{"formula": "O dangling bond (backed by three Hf) with added H near the interface of amorphous HfO2 on monolayer MoS2", "case": "1.5 Å into the amorphous HfO2 from interface 2", "xc": "HISS", "remark": "one site in one model; the defect moves or rebonds away from this site; a lower structure may be missing; not checked against measurements", "ΔE_b (positive if bound) vs. a free H atom, E_F = E_v of monolayer MoS2 [eV]": 4.18}
{"formula": "excess helium atom in a-WSi2", "case": "in one cell, at the most stable site, with nearby atoms Si 2.41, Si 2.53, Si 2.55, Si 2.69, Si 2.70, Si 2.71, W 2.95, W 3.05, W 3.32, W 3.44, W 3.50 Å away, without zero-point energy", "xc": "r2SCAN", "remark": "not checked against measurements; a most stable site has a host atom moved to another place, and a lower one may have been missed; a learned potential made the glass", "solution energy at the most stable site per atom, from He gas [eV]": 1.27}
{"formula": "cubic Y2O3", "sg": "Ia-3", "case": "Al on Y's site next to Zr on Y's site, in its lowest form at each charge", "xc": "r2SCAN", "remark": "not checked against measurements", "relaxation volume in charge state +2 with the Fermi level at the valence band maximum [Å^3]": -18.2, "relaxation volume ΔV_rel of the +2 charge state, Fermi energy at the conduction band edge [Å^3]": -9.5}
{"formula": "the aqueous reaction Si(OH)2(OSiH3)(CH2CH2CH2NH2) + H3PO4 → Si(OH)2(OP(O)(OH)2)(CH2CH2CH2NH2) + SiH3(OH)", "case": "undissociated molecules at 1 mol/L in pure water, no explicit solvent", "xc": "ωB97M-V/C-PCM//B3LYP-D4", "remark": "checked against only a few measurements", "ΔG at 25 °C [kJ/mol]": -33.9}
{"formula": "hexagonal cobalt", "sg": "P63/mmc, No. 194", "case": "step along [0001] on the (10-10) surface, unreconstructed, terrace ending in a close pair of planes, one layer high, from the vicinal (3-1-20) surface with terraces 6.1 Å wide, lowest-energy edge termination in PBEsol, whose least coordinated atom is Co with 7 neighbours, for the Co atom with 10 neighbours within 2.92 Å", "xc": "PBEsol", "outward displacement from the bulk position normal to the vicinal surface [Å]": 0.01, "average change from bulk in the lengths of bonds to neighboring atoms [%]": -0.6, "mean energy of the filled d states (E_F set to zero) [eV]": -2.21, "atomic magnetic moment [μ_B]": 1.68}
{"formula": "gas-phase conversion of BCl2NH2 to BCl(NH2)2 via protonolysis by NH3 with release of HCl", "xc": "PW6B95-D3(BJ)//ωB97X-D3(BJ)", "heat of reaction ΔH at 298 K [kJ/mol]": -15.4}
{"formula": "wurtzite BeO", "sg": "P63mc", "case": "Br on O's site", "xc": "DD-RSH-CAM", "remark": "the host's gap may be too wide; this method missed its lab check", "charge-state transition level (+1/-1) referenced to the VBM [eV]": 9.76, "charge-state transition level (+1/-1) under the CBM [eV]": 1.90}
{"formula": "ZnSe (F-43m) at a substitutional Li doping level of 6.9×10²⁰ cm⁻³ (Zn-site dopant fraction x = 3.12%)", "case": "periodic array of neutral dopants, at the undoped r2SCAN lattice, no spin-orbit coupling", "xc": "r2SCAN", "remark": "not checked against measurements", "Ω_cell × rms hole–dopant matrix element M_kk′ for k and k′ 0.55 Å⁻¹ apart at 0.19 eV from the band edge [eV Å³]": 4}